Calculated properties

Compound  Case  Theory  Remark  Density of states within about 0.2 eV of the Fermi level [states/eV per atom]
LiNbO3-type MnSnO3  -4.5% (0001) biaxial strain, out-of-plane dimension fixed  PBEsol  doubtful  0.088